Task: estimate the AM05 result for a neutral missing H atom in LiH2AsOF6 (Imma, orthorhombic) (relative to the pure elements, supercell of 44 atoms) (remark: doubtful: it includes the strain energy of another functional's geometry).
Answer: defect formation energy 3.65 eV

Task: estimate the PET-OMAD-S (machine-learned potential) result for a neutral S vacancy (site 3 of 4) in NbSnPt2S8 (C2/m) (24-atom cell, from the pure elements) (remark: doubtful: it includes the strain energy of another functional's geometry).
Answer: defect formation energy 2.09 eV